compound  space group  method  remark  heat of formation [eV per atom]
intermetallic Mg2CdSc6Zn3  Cmmm  PET-OMat-S (machine-learned potential)  -  -0.25
cadmium scandium nitride CdSc3N  Pm-3m  MS1  -  -1.07
SnZrCl6  R-3  HSE  -  -1.61
ZnRa2SO6  Fm-3m  DFT-LDA  -  -2.00
intermetallic Pt5ZnAl2  Cmmm  rMS-RPBEl  doubtful: it includes the strain energy of another functional's geometry  -0.84
YNiAs  P-6m2  GGA-PBEsol  -  -1.11
In3BP4  R3m  PET-MAD-S 1.6 (machine-learned potential)  -  -0.08
scandium zinc carbide Sc2ZnC  P63/mmc  r2SCAN+SOC  doubtful: it includes the strain energy of another functional's geometry  -0.47